With r2SCAN with HSE06 band edges, we obtain for Mgᵢ in Mg₂VN₃ (Cmc2₁) (remark: further charges may be stable) a number of unpaired spins in charge state +2 of 0.00 and a number of unpaired spins in charge state +1 of 1.
With r2SCAN with HSE06 band edges, we obtain for Sb on Ge's site in Cd2SnGeP4 (I-4) a number of unpaired spins in charge state +1 of 0.00 and a number of unpaired spins in charge state 0 of 1.